Calculated properties

rhombohedral gallium selenate (Ga2(SeO4)3) (space group R-3)
functional: DFT (r2SCAN)
average net Bader charge per Ga atom: 2.14 e
average net Bader charge per Se atom: 3.07 e
average net Bader charge per O atom: -1.12 e

orthorhombic Ag1 Al3 Cu4 (space group Pmma)
functional: DFT (r2SCAN)
elastic modulus c44: 74.1 GPa
elastic modulus c55: 39.1 GPa
elastic modulus c66: 81.8 GPa

Hf2Fe5GeB2 (space group P4/mbm)
functional: hybrid DFT (HSE06)
calculated band-gap energy: 0.00 eV

rhombohedral Ca3 Hf1 N8 Ta3 (space group R-3m)
functional: DFT (r2SCAN)
volume: 12.8 Å³ per atom

tetragonal Co1 P1 Sr1 Zn1 (space group P4/nmm)
functional: r²SCAN+rVV10
interband contribution to ε_2 at 3 eV: 4.8
interband contribution to ε_2 at 5 eV: 5.2

tetragonal Mn1 Nb1 Pd14 (space group P4/mmm)
functional: DFT (r2SCAN)
average atomic basin volume of niobium from Bader analysis: 12.3 Å^3
average atomic basin volume of manganese from Bader analysis: 10.7 Å^3
average atomic basin volume of palladium from Bader analysis: 15.5 Å^3

Ti2Ta3W (space group P-1)
functional: DFT (r2SCAN)
elastic modulus c44: 71.2 GPa
elastic modulus c55: 71.7 GPa
elastic modulus c66: 73.7 GPa
elastic modulus c14: -1.3 GPa
elastic modulus c15: 4.5 GPa
elastic modulus c16: 7.1 GPa

monoclinic Mo4 V5 W2 (space group C2/m)
functional: DFT (r2SCAN)
interband contribution to ε_2 at 0.5 eV: 90
interband contribution to ε_2 at 0.75 eV: 47
interband contribution to ε_2 at 1 eV: 36
interband contribution to ε_2 at 1.25 eV: 34
interband contribution to ε_2 at 1.5 eV: 32
interband contribution to ε_2 at 2 eV: 26

tetragonal In3 Zr1 (space group I4/mmm)
functional: DFT (r2SCAN)
elastic modulus c11: 144 GPa
elastic modulus c12: 79.4 GPa
elastic modulus c13: 44.0 GPa
elastic modulus c33: 149 GPa
elastic modulus c44: 53.9 GPa
elastic modulus c66: 86.6 GPa

monoclinic Na2 O5 S2 (space group P21/c)
functional: DFT (r2SCAN)
shortest S–O bond length: 1.47 Å
shortest Na–O bond length: 2.29 Å

monoclinic O4 Pd1 Sc1 Zn1 (space group C2/c)
functional: DFT (r2SCAN)
electron effective mass: 0.68 mₑ

monoclinic B2 Dy2 Na2 O10 Te1 (space group P21/c)
functional: hybrid DFT (HSE06)
remark: 4f levels left out
calculated band-gap energy: 5.00 eV